Task: estimate the r²SCAN+rVV10 on rescaled r²SCAN geometries result for interstitial B in Ti2AlC (space group P63/mmc) (under 1 bar each of B2H6 and H2, if no compound forms) (remark: not checked against measurements; beyond the dilute limit, so only a formal value).
Answer: log10 of the equilibrium concentration of dissolved B in atoms per host atom at 100 °C 5.2, log10 of the equilibrium concentration of dissolved B in atoms per host atom at 400 °C 5.2 and log10 of the equilibrium concentration of dissolved B in atoms per host atom at 800 °C 5.4

Task: estimate the HSE06 hybrid DFT result for the point defect Cu_Zr in monoclinic ZrO2 (charge 0, spin 1/2, about C1 symmetry, nucleus: O with 3 Zr at 2.07 to 2.18 Å, 2.67 Å from the atom with the most spin).
Answer: smallest-magnitude principal value of the ¹⁷O hyperfine tensor -0.46 MHz, ¹⁷O principal hyperfine coupling constant (middle by magnitude) -0.82 MHz, largest-magnitude principal value of the ¹⁷O hyperfine tensor -15.9 MHz and A_iso^core(¹⁷O) 4.11 MHz

Q: What does scalar-relativistic LDA give for the H + Ne system (two neutral atoms in free space) (lowest state found, impact parameter b = 0, vs. Ecm) (remark: not checked against measurements)?
A: The classical turning point at 1000 eV is 0.0887 Å.

Task: estimate the LAK on r²SCAN geometries result for an O atom (bonded to 2 In and 1 Zn; 3.56 Å from the defect) at an O vacancy holding two H (charge 0; as two H on metals; the missing O was bonded to 2 In and 1 Ga; nearest metals In at 1.8 Å, Ga at 1.8 Å, In at 2.3 Å, Ga at 3.1 Å and Ga at 3.2 Å) in amorphous In-Ga-Zn oxide (In:Ga:Zn = 1:3:2) (remark: such values missed their lab check; a learned potential made the glass).
Answer: ¹⁷O C_Q 5.78 MHz

Q: What does ωB97M(2)//PBE0-D3(BJ) give for the gas-phase reaction ZrCl3(NEt2) → ZrCl3(NHEt) + C2H4 (remark: not checked against measurements)?
A: The ΔH‡ (298 K), one step is 305.4 kJ/mol.

Q: What does LAK on r²SCAN geometries give for an O atom (bonded to 2 In and 1 Ga at 1.85 to 2.08 Å) in reduced-density amorphous InGaZnO4 (ρ = 5.24 g cm⁻³) (melt-quench model no. 6, without defects) (remark: such values missed their lab check; a learned potential made the glass)?
A: The ¹⁷O C_Q is 4.13 MHz.

Q: What does r²SCAN on r²SCAN+rVV10 geometries give for an N atom (in C6H19N3Sb; bonded to 2 C and Sb; accepting an H bond from O) of reacted Sb(NMe2)3 (turned into C6H19N3Sb (with H from the slab, on O)) on SiO2(101) (α-cristobalite, single SiOH: 4.9 nm⁻²) (at a coverage of 0.61/nm²) (remark: other products may be lower; less sure, as electrons probably drifted into a level that the hole pulls down)?
A: The net Bader charge of the core-ionized nitrogen atom, core-hole charge included is -1.19 e and the Bader electrons gained by the adsorbate upon core-hole creation (overestimates the charge transfer) is 0.14.

Q: What does r2SCAN meta-GGA give for the gallium arsenide GaAs (space group F-43m) (under uniaxial compression along [100], all other stress components relaxed)?
A: The transverse strain along [010] at 12% compressive strain is 4.4 %, the transverse strain along [010] at 14% compressive strain is 5.3 %, the transverse strain along [010] at 16% compressive strain is 6.2 %, the transverse strain along [010] at 18% compressive strain is 7.1 %, the transverse strain along [010] at 20% compressive strain is 8.1 % and the transverse strain along [010] at 22% compressive strain is 9.1 %.

Q: What does r2SCAN meta-GGA give for an O atom (bonded to 1 In and 2 Zn; 3.66 Å from the defect) at an O vacancy (charge +2; the missing O was bonded to 3 In and 1 Zn; nearest metals In at 2.2 Å, In at 2.6 Å, Zn at 2.7 Å, In at 2.7 Å and In at 3.3 Å) in non-crystalline In–Ga–Zn oxide with [In]:[Ga]:[Zn] = 2:1:1 (remark: such values missed their lab check; a learned potential made the glass; includes a lasting rearrangement of the glass)?
A: The ¹⁷O C_Q is 4.24 MHz and the electric field gradient asymmetry parameter is 0.48.

Task: estimate the a collision-limit estimate on r²SCAN-D4//PBE0-D3(BJ) result for the gas-phase reaction Al(OAc)3 → Al(OAc)2 + OAc (remark: not checked against measurements).
Answer: log10 of an upper bound on the high-pressure rate constant in s⁻¹ at 200 °C -39.6, log10 of an upper bound on the high-pressure rate constant in s⁻¹ at 300 °C -29.1 and log10 of an upper bound on the high-pressure rate constant in s⁻¹ at 400 °C -21.8

Task: estimate the ωB97X-D3(BJ) result for the bimolecular gas-phase insertion step SiH2 + PtCl2(CO)2 → Pt(SiH2Cl)Cl(CO)2.
Answer: partial charge on the product's platinum atom (Hirshfeld scheme) 0.20 e and partial charge on the product's silicon atom (Hirshfeld scheme) 0.18 e

Q: What does HSE06 hybrid DFT give for interstitial P in ferroelectric LiTaO3 (space group R3c) (remark: a lower state may be missing; an unsure finite-size correction; the host's gap is unsure; this method missed its lab check)?
A: The (+3/+5) thermodynamic transition level above the valence band edge is 3.58 eV and the (+3/+5) thermodynamic transition level below the conduction band edge is 1.91 eV.

Q: What does ωB97M-V//r²SCAN+rVV10 give for H2S adsorbed at the bare (100) facet of MgO (coverage 0.71 per nm², reacted: split into SH (on Mg) and H (on O), 1 S-H bond opened) (remark: not checked against measurements; other products may be lower)?
A: The reactive adsorption energy from the gas (negative if exothermic) is -0.55 eV.

Task: estimate the harmonic transition-state theory on optB88-vdW//rev-vdW-DF2 result for SiCl(CH3)2(a) → SiClCH3(a) + CH3(a) on the molybdenum (110) surface (remark: the same calculation in rev-vdW-DF2 missed its lab check on barriers; only an estimate, as no saddle converged; a reactant or product has no intact minimum).
Answer: log10 of the reverse rate constant in s⁻¹ at 300 °C, per site at unit coverages 8.4

Task: estimate the DD-RSH-CAM result for the point defect Cr_Zn in zinc selenide ZnSe (remark: this method missed its lab check).
Answer: upper limit of the stable charge-state range 1 e and lowest stable charge state q -1 e

Q: What does scalar-relativistic r²SCAN give for the B + Co system (two neutral atoms in free space) (most stable electronic state found)?
A: The ΔE from the lowest to the next-lowest electronic configuration found at R = 0.35 Å is 0.05 eV, the ΔE from the lowest to the next-lowest electronic configuration found at R = 0.4 Å is 0.02 eV, the ΔE from the lowest to the next-lowest electronic configuration found at R = 0.45 Å is 0.09 eV, the ΔE from the lowest to the next-lowest electronic configuration found at R = 0.5 Å is 0.14 eV, the ΔE from the lowest to the next-lowest electronic configuration found at R = 0.6 Å is 0.08 eV and the ΔE from the lowest to the next-lowest electronic configuration found at R = 0.7 Å is 0.49 eV.